First-principles data

According to DFT (PBE), Na2Hg2MnS4 in P42/n has a V/N of 30 Å³/atom.
According to r2SCAN meta-GGA, orthorhombic copper silver selenide in Cmcm has an energy above the convex hull of competing phases of 43 meV/atom.